Simulation summary

rev-vdW-DF2 gives Ni(CO)4 adsorbed on Ni/Si-terminated NiSi(111) (remark: some starts fell apart, so it may be short-lived) a shortest adsorbate-surface Ni-Ni bond length of 2.53 Å, a shortest Ni–Si bond length between adsorbate and surface of 2.65 Å, a shortest C–Ni bond length between adsorbate and surface of 1.91 Å, a shortest C–Si bond length between adsorbate and surface of 1.92 Å, a shortest O–Si bond length between adsorbate and surface of 1.74 Å and a longest intra-adsorbate Ni-C bond length of 2.15 Å. binary-encounter-Bethe (BEB) theory on Hartree-Fock orbitals with an ωB97M-V threshold gives gaseous SiHF2Br (name: bromodifluorosilane) (remark: not checked against measurements) a Maxwellian EII rate coefficient at kT_e = 2 eV of 1.2e-16 m³/s, a Maxwellian EII rate coefficient at kT_e = 3 eV of 1.1e-15 m³/s, a Maxwellian EII rate coefficient at kT_e = 5 eV of 8.5e-15 m³/s and a Maxwellian EII rate coefficient at kT_e = 10 eV of 4.9e-14 m³/s. rev-vdW-DF2//r2SCAN+rVV10 predicts that the removal of one surface atom as TiCl3(g) on TiN(111), with a full layer of O in the places of the next N, after adsorbing 19.4 Cl per nm² (0.93 nm² cell) (remark: not checked against measurements; a rebuilt layer, which a real surface needn't reach; an upper bound) has an E_removal (easiest site found, any ligands from the surface) of 3.69 eV. optB88-vdW//rev-vdW-DF2 predicts that the reaction CH3CH(CH3)CH3* → CH3C(CH3)CH3* + H* on Si-terminated tetragonal WSi2(112) (remark: the same calculation in rev-vdW-DF2 missed its lab check) has a barrier height from the adsorbed reactant to the transition state of 1.46 eV and a transition-state energy relative to the gas-phase reactant of 0.96 eV.